DFT results

Q: What does HSE06 ΔSCF on r2SCAN geometries give for a Zn atom (with a share of the trapped electrons; neighbours O at 1.97, 2.09 and 2.10 Å; nearest metal Zn at 2.43 Å; 1.48 Å from the defect) at an O vacancy with one H 2.6 Å away (charge -1; as H on metal; the missing O was bonded to 4 Zn; the metals nearest to the vacant site are Zn at 1.5 Å, Zn at 1.6 Å, Zn at 1.8 Å, Zn at 2.1 Å and Zn at 3.5 Å) in amorphous Ga-Zn-O with Ga:Zn = 1:2 (remark: not checked against measurements; a learned potential made the glass; metals trap two of the electrons, and in HSE06 such forms are almost never as stable as charge +1; without the cell's charged background, about 0.2 eV higher per unit of positive charge)?
A: The Zn 2p binding energy relative to the average for zinc in the defect-free film is 0.01 eV.